Simulation summary

Ca2GeSiSr2 (Imma), biaxial ε_∥ = -1.5%, (001) plane
functional: r2SCAN
mean atomic volume: 31.0 Å³/atom

AuAlSiSe4 (I-4)
functional: LDA
remark: doubtful
hole conductivity effective mass (directional harmonic mean): 1.171 m₀

FeNi3 (I4/mmm), with the lattice vectors of Ni3Sn
functional: PET-OMat-S (machine-learned potential)
K_0: 89 GPa

Mg3Ru2Ti3 (P-62m)
functional: r2SCAN
mean atomic volume: 17.3 Å³/atom

F6K2Sn (Fm-3m)
functional: r2SCAN
mean atomic volume: 16.5 Å³/atom

Ba3CaRu2Se9 (P-3m1)
functional: r2SCAN
formation energy: -1.11 eV atom⁻¹

AgCu3Pt4Sb8 (P-3m1)
functional: r2SCAN
mean atomic volume: 20.9 Å³/atom

F6OsSr (R-3m)
functional: HSE06
mean atomic volume: 13.7 Å³/atom

BiGaIn6 (P4/mmm)
functional: MACE-MPA-0 (machine-learned potential)
formation energy: 0.02 eV atom⁻¹

CSnZr6 (R-3)
functional: MS-B86bl
mean atomic volume: 20.9 Å³/atom

HfTiZr4Si4 (P4/m), +2% biaxial strain in the (001) plane
functional: HSE06
mean atomic volume: 18.4 Å³/atom

Mo2NbTe8W (Pmm2)
functional: r2SCAN+rVV10
mass density: 7.896 g/cc
average distance from each atom to its closest neighbor: 2.732 Å
length of lattice vector a: 3.586 Å
b-axis lattice constant: 14.08 Å
lattice parameter c: 6.204 Å
⟨d⟩ from the Mo site to its 8 NNs: 2.943 Å

CsCrTe2 (R3m), -1% biaxial strain in the (0001) plane
functional: PBEsol
mean atomic volume: 30.7 Å³/atom

Be2Hg3S5 (R3m)
functional: r2SCAN
formation energy: -0.46 eV atom⁻¹

CuGa2MnPd4 (P4/mmm), P = 3 GPa
functional: PET-OMat-S (machine-learned potential)
mean atomic volume: 14.2 Å³/atom

Cl6CuNi (R-3)
functional: PBEsol
mean atomic volume: 19.1 Å³/atom